HfTi3Ir4 [Imm2]; r²SCAN; average distance from Hf to its 14 nearest neighbors 2.920 Å
Sc4HfTiIr6 [C2/m]; r²SCAN; average distance from Hf to its 14 nearest neighbors 2.962 Å; average distance from Ti to its 14 nearest neighbors 2.946 Å
Sc3Hf2ZrIr6 [C2/m]; r²SCAN; average distance from Hf to its 14 nearest neighbors 3.000 Å; average distance from Zr to its 14 nearest neighbors 3.007 Å